First-principles data

Within r2SCAN+rVV10//rev-vdW-DF2, an adlayer of CN on Al-terminated D023-ZrAl3(110) (1.47 nm² cell) (remark: not checked against measurements; the surface itself rearranges; at best metastable in rev-vdW-DF2; lies above a mixture of thinner and denser layers in rev-vdW-DF2) is found to have an average formation energy per adsorbate at a coverage of 5.4 nm⁻², relative to gas-phase CH4, NH3 and H2 of 2.42 eV.